When CoTi3V2(PO4)6 [#1] is calculated with r2SCAN+U, the 45 component of the elastic stiffness tensor in Voigt notation is -0.6 GPa, the 46 component of the elastic stiffness tensor in Voigt notation is -0.7 GPa and the 56 component of the elastic stiffness tensor in Voigt notation is -2.6 GPa.
When MgInGaSe4 [I-4] is calculated with r2SCAN+rVV10, the 16 component of the elastic stiffness tensor in Voigt notation is -0.5 GPa.
We ran r²SCAN on MgNi2P [#62] and found that its 44 component of the elastic stiffness tensor in Voigt notation is 65.6 GPa, its 55 component of the elastic stiffness tensor in Voigt notation is 63.6 GPa and its 66 component of the elastic stiffness tensor in Voigt notation is 85.5 GPa.
We ran r²SCAN on Ta4Ru5Sn [#123] (remark: elastically unstable) and found that its 11 component of the elastic stiffness tensor in Voigt notation is 255 GPa, its 12 component of the elastic stiffness tensor in Voigt notation is 262 GPa, its 13 component of the elastic stiffness tensor in Voigt notation is 197 GPa, its 33 component of the elastic stiffness tensor in Voigt notation is 335 GPa, its 44 component of the elastic stiffness tensor in Voigt notation is 86.2 GPa and its 66 component of the elastic stiffness tensor in Voigt notation is 89.4 GPa.
We ran r²SCAN on Nd2B8O15 [#13] and found that its 11 component of the elastic stiffness tensor in Voigt notation is 330 GPa, its 12 component of the elastic stiffness tensor in Voigt notation is 111 GPa, its 13 component of the elastic stiffness tensor in Voigt notation is 149 GPa, its 22 component of the elastic stiffness tensor in Voigt notation is 417 GPa, its 23 component of the elastic stiffness tensor in Voigt notation is 73.4 GPa and its 33 component of the elastic stiffness tensor in Voigt notation is 343 GPa.
When Cs2Y2ZrSe6 [#12] is calculated with r2SCAN+rVV10, the 44 component of the elastic stiffness tensor in Voigt notation is 16.0 GPa, the 55 component of the elastic stiffness tensor in Voigt notation is 15.1 GPa, the 66 component of the elastic stiffness tensor in Voigt notation is 26.2 GPa, the 15 component of the elastic stiffness tensor in Voigt notation is -7.5 GPa, the 25 component of the elastic stiffness tensor in Voigt notation is 6.7 GPa and the 35 component of the elastic stiffness tensor in Voigt notation is -0.7 GPa.
When CaBi6V4O20 [#2] is calculated with r²SCAN, the 11 component of the elastic stiffness tensor in Voigt notation is 117 GPa, the 12 component of the elastic stiffness tensor in Voigt notation is 14.7 GPa, the 13 component of the elastic stiffness tensor in Voigt notation is 35.6 GPa, the 22 component of the elastic stiffness tensor in Voigt notation is 109 GPa, the 23 component of the elastic stiffness tensor in Voigt notation is 41.8 GPa and the 33 component of the elastic stiffness tensor in Voigt notation is 72.5 GPa.
We ran r2SCAN+rVV10 on C4H12Cl4Se2Te [#14] and found that its 44 component of the elastic stiffness tensor in Voigt notation is 8.2 GPa, its 55 component of the elastic stiffness tensor in Voigt notation is 3.3 GPa, its 66 component of the elastic stiffness tensor in Voigt notation is 9.8 GPa, its 15 component of the elastic stiffness tensor in Voigt notation is 0.9 GPa, its 25 component of the elastic stiffness tensor in Voigt notation is 1.6 GPa and its 35 component of the elastic stiffness tensor in Voigt notation is 2.4 GPa.